Simulation summary

Within DFT-PBE, NiNbP2 in Pnma is found to have a theoretical density of 6.40 g/cc, a formation energy with respect to competing phases of -17 meV atom⁻¹, an energy of cohesion of 5.45 eV per atom and a density of states at the Fermi level of 0.34 per eV per atom. Measurements on it find a density of 6.25 g/cm³ (orthorhombic, directly measured density).
Mn2CuBaO6 in C2/m was studied in DFT-PBE, where its max. atomic moment equals 2.37 μB, its saturation magnetization equals 0.00 T and its lowest energy among non-FM spin configurations, referenced to FM equals -21 meV per magnetic atom.
Within r2SCAN+rVV10, Ca2H3Br in P-3m1 is found to have a net spin moment of 0.00 μB/atom.
Tl2CdC6Se2 in P63mc was studied in r2SCAN+rVV10, where its bulk modulus K equals 60 GPa.
Within DFT-HSE06, AuRbF4 in I4/mcm is found to have a theoretical min. direct gap of 4.72 eV.
Within r2SCAN+rVV10, AlInCdSe4 in I-4 is found to have a volume of 27.3 A^3/atom.
CrCuF6 in R-3 (transition: Curie) was studied in PBE+U linear response, where its Weiss constant θ from linear-response J_ij equals -424 K, its energy width of the spin-wave dispersion from a linear-response (LR) calculation equals 194 meV and its spin stiffness D from linear-response theory equals 1330 meV Å².
Within r2SCAN+rVV10, PbCa2Cl6 in P-62m is found to have a net spin moment of 0.00 μB/atom.
FeRbO2 in Ama2 was studied in DFT-r2SCAN, where its net spin moment equals 0.00 μB/atom.
Within r2SCAN+rVV10, SrGeTeO6 in P312 is found to have a theoretical density of 5.31 g/cc, a formation energy with respect to competing phases of -54 meV atom⁻¹ and an energy of cohesion of 4.88 eV per atom.
Within DFT-HSE06, Sr2SbTeI5 in C2/m is found to have a theoretical band gap of 1.75 eV.
NiRe in Pmma was studied in DFT-PBE, where its theoretical density equals 15.86 g/cc, its formation energy with respect to competing phases equals 47 meV atom⁻¹, its energy of cohesion equals 6.33 eV per atom and its density of states at the Fermi level equals 0.83 per eV per atom.
Within DFT-PBE, PdGeF6 in R-3 is found to have a net spin moment of 0.00 μB/atom.
Li2KP in R-3m was studied in DFT-r2SCAN, where its theoretical density equals 1.58 g/cc, its formation energy with respect to competing phases equals -11 meV atom⁻¹ and its energy of cohesion equals 2.51 eV per atom.
Fe3LiO6 in R3 was studied in PBE+U, where its max. atomic moment equals 3.76 μB, its saturation magnetization equals 0.35 T and its lowest energy among non-FM spin configurations, referenced to FM equals -207 meV per magnetic atom.
Cu2Sb-type AlMnGe was studied in DFT (LDA), where its enthalpy of formation equals -0.18 eV per atom.
Within DFT-HSE06, Zn2Mg2KP3 in R-3m is found to have a theoretical min. direct gap of 2.17 eV.
CoZnGe2O6 in C2/c was studied in r2SCAN+U, where its volume equals 11.2 A^3/atom.
Within r2SCAN+rVV10, CdGa2SiSb4 in I-42m is found to have a net spin moment of 0.00 μB/atom.
Within DFT-r2SCAN, Ag3BO3-II is found to have a theoretical density of 6.23 g/cc and an energy of cohesion of 4.30 eV per atom.
AuCs6O2I in P-6m2 was studied in DFT-r2SCAN, where its enthalpy of formation equals -1.15 eV per atom.
δ-ZrH2 in Fm-3m was studied in DFT-PBE, where its theoretical density equals 5.57 g/cc, its formation energy with respect to competing phases equals 9 meV atom⁻¹, its energy of cohesion equals 4.14 eV per atom and its density of states at the Fermi level equals 0.55 per eV per atom. In experiments on ZrH2 (I4/mmm), the cohesive energy is 4.19 eV per atom. In experiments on ZrH2 (phase not stated), the density is 5.6 g/cm³ (tetragonal).
Within DFT-r2SCAN, Rb4CuO4 in P-1 is found to have a max. atomic moment of 1.02 μB, a saturation magnetization of 0.00 T and a lowest energy among non-FM spin configurations, referenced to FM of -3 meV per magnetic atom.
Within DFT-r2SCAN, Mg6TmLi2 in P-31m is found to have a theoretical density of 2.64 g/cc and a density of states at the Fermi level of 0.46 per eV per atom.
Cu4Sc3Si4 in Immm was studied in DFT-PBEsol, where its mean linear thermal expansion coefficient at room temperature (full QHA, PBEsol) equals 11.5 ppm/°C and its magnitude ratio of negative to positive mode contributions to the CTE at room temperature (PBEsol) equals 0.0 %.
K2PdSe2 in Immm was studied in DFT-PBE, where its volume equals 28.1 A^3/atom.
Within DFT-r2SCAN, TcBaTeO6 in P2/c is found to have a theoretical density of 5.41 g/cc, a formation energy with respect to competing phases of 82 meV atom⁻¹ and an energy of cohesion of 4.88 eV per atom.
RhNi3Li2O8 in C2/m was studied in r2SCAN+U, where its volume equals 9.8 A^3/atom.
RuFeTi2 in Fm-3m was studied in DFT-r2SCAN, where its volume equals 13.6 A^3/atom.
Within PBE0, ReLaRa2O6 in Fm-3m is found to have a net spin moment of 0.00 μB/atom.
Zn4Li6O7 in R3 (ion: Li, by: vacancy) was studied in the learned potential PET-MAD (on structures that it relaxed and DFT didn't), where its lithium vacancy migration energy E_m (machine-learning interatomic potential) equals 0.58 eV and its MLIP migration energy for three-dimensional vacancy-mediated Li diffusion equals 0.59 eV.
Within r2SCAN+rVV10, AgFe2GaTe4 in I-42m is found to have an enthalpy of formation of -0.12 eV per atom.